| Crystal | System | Theory | Remark | Log10 of the zero-point-corrected forward rate per second (at 125 °C) | Log10 of the zero-point-corrected forward rate per second (at 400 °C) | Log10 of the zero-point-corrected reverse rate per second (at 125 °C) | Log10 of the zero-point-corrected reverse rate per second (at 400 °C) |
|---|---|---|---|---|---|---|---|
| regular silicon-silicon bond near the interface of SiO2 with (001) silicon (structural model 3) | 1.6 Å into the Si from interface 1, total charge 0, reaction: Si-Si + H2O → Si-OH + H-Si | r²SCAN + transition-state theory with a kT/h prefactor | one path at one site in one model; may include a change elsewhere in the stack; not checked against measurements | -22.0 | -7.5 | -27.2 | -10.6 |
| first-layer C_Si antisite with one dangling bond and three C nearest neighbors close to the SiO2 interface on the polar surfaces of 4H-SiC (model 4) | 0.9 Å into the 4H-SiC from interface 1, the Si face, (0001), of 4H-SiC against SiO2, total charge 0, reaction: C• + HF → C-F + H | r²SCAN+rVV10 + transition-state theory with a kT/h prefactor | one path at one site in one model; not checked against measurements | -15.0 | -3.3 | 3.2 | 7.4 |